Computed values

At the PBEsol level, Ba2Lu2O5 (P4/mmm, #123) shows a volume of 17 Å³ per atom.